[r2SCAN+rVV10] amorphous Al2SiO5, reaction Al-O + H2 → Al-H + H-O of one molecule with one Al-O bond, at one 1.92 Å bond picked for a low transition state, with the attacked Al bonded to 5 O, and the leaving O to 3 Al at angles of 124° and 127° to the bond, in the product (remark: a learned potential made the glass): r(Al_attacked–O_leaving) = 2.86 Å, distance of the molecule's attacking hydrogen atom from the attacked aluminum atom = 1.63 Å, d(H_attacking–H_transferred) = 1.35 Å, d(O_leaving–H_transferred) = 1.02 Å